First-principles data

Task: estimate the MACE-MPA-0 (machine-learned potential) result for Li4Hf2MoWO12 [C2] (remark: doubtful: the cell and its end members may not have kept one structure).
Answer: energy of mixing from Li2HfMoO6 and Li2HfWO6 in the C2 structure -0.556 meV/atom

Measurements on In2O3 (bixbyite, Ia-3) find a band gap of 2.9 eV (direct).
Q: What does DFT (LDA) give for corundum-type In2O3 [R-3c]?
A: The calculated smallest direct gap is 0.902 eV.